HSE gives MnBa2TeO6 (Fm-3m, cubic) (biaxially strained by -1.5% in the (001) plane) (remark: not the ground state; without LO-TO splitting) a highest Γ-point phonon frequency of 730 cm^-1. GGA-PBEsol predicts that Al3Ga2InP6 (P3m1, trigonal) has an elastic stiffness coefficient c13 of 41.12 GPa, an elastic stiffness coefficient c33 of 172.6 GPa, an elastic stiffness coefficient c44 of 35.08 GPa, a ν_VRH of 0.274, a Vickers hardness (empirical model) of 6.578 GPa and a polycrystalline longitudinal elastic wave velocity vl of 6.404 km s⁻¹. AFQMC gives AlInO2Cl2 (Pmm2) an E_coh of 4.479 eV atom⁻¹. DFT-LDA gives GaCuPdBa (R3m, rhombohedral) a volume per atom of 21.8 Å³/atom. HSE predicts that AuCsF5 (C2/m, monoclinic) has a lowest Γ-point phonon frequency excluding acoustic modes (imaginary reported as negative) of 45.41 cm^-1. rVV10 predicts that Co2NiAl3 (C2/m) (remark: doubtful: it includes the strain energy of another functional's geometry) has a formation energy per atom of -0.43 eV atom⁻¹. HSE gives MgZrIrTl (F-43m) a theoretical smallest valence-to-conduction band gap at the same k-point of 1.618 eV, a directionally averaged hole effective mass (harmonic mean) of 0.472 m_e, a modulus of rigidity (Hill average) of 40.16 GPa, a Hill-averaged Young's modulus of 110.0 GPa, an elastic stiffness coefficient c11 of 157.2 GPa and an elastic stiffness coefficient c12 of 132.5 GPa. r2SCAN+SOC predicts that Pd2WTi3 (Cmmm, orthorhombic) (under 3 GPa pressure) has a mean density of states in a window of roughly ±0.2 eV centred on EF of 0.893 states/eV per atom. GGA-PBEsol predicts that In2SbS (P4/mmm, tetragonal) has a volume per atom of 24.7 Å³/atom. M06-SX gives ordered GaP0.8Sb0.2 (Imm2, orthorhombic) a theoretical band gap Eg of 1.42 eV. vdW-DF gives ScCsTe2 (R-3m, rhombohedral) a volume per atom of 37.8 Å³/atom. HSE gives TiNa2Cs2Te4 (C222, orthorhombic) a theoretical band gap Eg of 2.18 eV.